DFT results

Formula & Space group & Case & Method & Remark & Result \\
\hline
reaction of Hf(CH3O)4 with PH3 to form Hf(CH3O)3(PH2) and CH3OH in the gas phase & - & - & transition-state theory with Eckart tunneling on PBE0-D3(BJ)//ωB97X-D3(BJ) & the same calculation in ωB97M-V missed its lab check on rates & log10 k at 100 °C (high-pressure limit, k in cm³ molecule⁻¹ s⁻¹) -26.1; log10 k at 200 °C (high-pressure limit, k in cm³ molecule⁻¹ s⁻¹) -23.2; log10 k at 300 °C (high-pressure limit, k in cm³ molecule⁻¹ s⁻¹) -21.3; log10 k at 400 °C (high-pressure limit, k in cm³ molecule⁻¹ s⁻¹) -19.9 \\
alpha-Al2O3 & R-3c & Bi on Al's site, charge -1, spin 1/2, about C3 symmetry, nucleus: Al with 6 O at 1.91 to 1.93 Å, 3.12 Å from the atom with the most spin & HSE06 & the isotropic part lacks core polarization & smallest-magnitude principal component of A(²⁷Al) -4.24 MHz; aluminum-27 A-tensor principal value ranked second by magnitude -5.69 MHz; aluminum-27 A-tensor principal value with the largest magnitude -5.69 MHz \\
cubic Al8SbAs7 & F-43m, #216 & cadmium on the aluminum site, ordered-alloy host, Wyckoff position 16e, coordinated by 3 As and 1 Sb (mean bond length 2.49 Å) & r2SCAN & - & QTAIM charge of the Cd atom with the defect in the -1 charge state 0.46 e \\
Ge(110):H, one H on each top Ge atom, after substituting Cl for 0.7 H per nm² & - & surface area of 1.36 nm² per cell & r2SCAN+rVV10 & - & ⟨q_Bader⟩, added Cl, CN_Ge = 1 -0.58 e; r(Cl-Ge), average bond length for added Cl atoms bonded to 1 Ge 2.206 angstrom \\
the aqueous cleavage of the Si-H bond of SiH(GeH3)(OH)-H (a cluster model of SiGe) by OH⁻ & - & 3 further explicit waters, etchant at 1 mol/L, associative path & LC-ωPBE-D3(BJ)/SMD//B3LYP-D4 & this method missed its lab check & Gibbs free energy barrier at 25 °C (largest rise from the reactants or any preceding minimum) 59.1 kJ mol⁻¹; log10 k (Eyring, per bond, k in s⁻¹, 25 °C, 1 M etchant) 2.4 \\
bare monoclinic HfO2(001) & - & ordered monolayer of the thiol C6H5F9S (R-SH → RS* + H*, R = 1H,1H,2H,2H-perfluorohexyl, H* on a surface anion) & optB88-vdW on rev-vdW-DF2 geometries & this kind of calculation missed its lab check; at one density or more, includes a rearrangement of the surface & packing density with the lowest energy per molecule among 1.9, 2.53 and 3.79 1.90 molecules/nm² \\
α-quartz GeO2 & - & complex formed by fluorine on the oxygen site and aluminum on the germanium site, charge +1, spin 1/2, about C1 symmetry, nucleus: Ge with 4 O at 1.73 to 1.75 Å, 4.03 Å from the atom with the most spin & DD-PBE0 on HSE06 geometries & HSE06, which gave the structure, may spread the hole too far & e²qQ/h of ⁷³Ge 11.4 MHz; net spin within the atom's Voronoi cell -0.001 electrons \\
MFM capacitor of tetragonal (P4mm) PbZr0.5Ti0.5O3 (001) with its TiC(001) top and bottom electrodes shorted & - & 17 cation planes thick, ending in PbO, ordered alloy, rock-salt TiC strained to fit the film, abrupt single-domain model & LDA on r2SCAN+rVV10 geometries & the same calculation in r2SCAN+rVV10 missed its lab check; the electrode is strained by up to 7.7%; a band edge is near the Fermi level in r2SCAN+rVV10, so carriers may spill into the film; includes any change in the interface's bonding & Φ_n(P away from electrode) − Φ_n(P toward electrode) 1.29 eV \\
α-cristobalite SiO2(101) with 4.9 single silanols per nm² & - & band of the antisymmetric N-C stretch of CH3 bonded to N (mixed with the rock of CH3 bonded to N; the lower in wavenumber of 2 such; one mode per cell) at the reacting site after the step O-HfCl3* + Me2NNH2 → O-HfCl2(NHNMe2)* + HCl (earlier: HfCl4 binds at O-H and loses Cl as HCl), 1.6 nm² cell & r2SCAN+rVV10 & not checked against measurements; the product may have lower forms & surface-normal component of the infrared intensity per cell 4.7 km/mol \\
4H-SiC(0001) with 1 ML of H atop the surface Si atoms & - & band of the Si-H stretch of SiH bonded to three C (5 modes per cell) at the reacting site before the step Si-H* + Hf(NMe2)4 → Si-Hf(NMe2)3* + HNMe2, in-plane cell area of 1.0 nm² & PBEsol & - & average length of the bonds undergoing the stretching vibration 1.505 angstrom \\
polar orthorhombic (Pca21) HfO2 with Mg on 6.25% of the cation sites and Nb on 12.5% of the cation sites & - & fully relaxed Hf26Nb4Mg2O64 supercell, one special quasi-random structure & LDA & not checked against measurements & average high-frequency dielectric constant ε_∞ 5.35 \\
clean C54-TiSi2(001) slab & - & Cl atom (bonded to Ti of the surface; one of 3 alike) of reacted InCl3 (split into In (on Si) and 3 × Cl (on Ti)), coverage = 0.64/nm2 & r2SCAN on r2SCAN+rVV10 geometries & the thin slab distorts; the surface is metastable, as it has a lower form; other products may be lower & Bader charge on Cl in the ground state -0.69 e; Bader charge of Cl with the core hole (hole charge included) -0.05 e; adsorbate's uptake of Bader electrons in response to core ionisation (overstates the charge transfer) 0.46; initial-state Cl 2p3/2 CLS range over like atoms (max − min) 0.05 eV \\
surface reaction SiBrCl3* → SiBrCl2* + Cl* over ZrSi2(021), Si-terminated, axes c < a < b & - & - & r2SCAN+rVV10//rev-vdW-DF2 & the same calculation in rev-vdW-DF2 missed its lab check; DFT didn't follow the whole path & activation energy from the adsorbed reactant 0.29 eV; E_TS − E(gas-phase reactant) -0.12 eV \\
ZnInGaO4 & R3m & Si on O's site, ordered model, (1 Zn + 3 In)-coordinated O site, charge +4, Si relaxed off the site, like an interstitial beside a vacancy, no free-carrier scattering, 1e20 defects/cm³, averaged over directions & PBEsol (partly with r2SCAN force constants) + T-matrix and Boltzmann transport & the same calculation in r2SCAN missed its lab check on dopants that give free carriers; the defect's scattering is probably a little low; the real, disordered material conducts heat much less well; rough, as an atom is too loosely held to be harmonic & lattice thermal conductivity at 300 K with a boundary scattering length of 20 nm 3.56 W/mK; lattice thermal conductivity at 300 K with a boundary scattering length of 100 nm 4.91 W/mK; lattice thermal conductivity at 300 K with a boundary scattering length of 1000 nm 6.95 W/mK \\
non-crystalline In-Zn oxide of metal composition In:Zn = 2:1 & - & O atom (bonded to 1 In and 3 Zn at 1.95 to 2.19 Å), pristine structure from quench run 3 & r2SCAN with semicore states & such values missed their lab check; a learned potential made the glass & ¹⁷O QCC (C_Q) -0.85 MHz \\
wet chemical oxidation of the Ga-Sb bond in GaSb (cluster model Ga(OH)2(H2O)-SbH2) by aqueous Br2 & - & 3 more waters included explicitly, 1 mol dm⁻³ etchant, oxidation proceeds stepwise & LC-ωPBE-D3(BJ)/SMD//B3LYP-D4 & this method missed its lab check; in ωB97M-V/SMD it lies below a neighboring minimum, so is no barrier from that side; includes the metal's uptake of water; the metal may hold too few waters & TS3 free energy vs. free reactants (Ga-Sb bond rupture, 25 °C) -213.1 kJ mol⁻¹ \\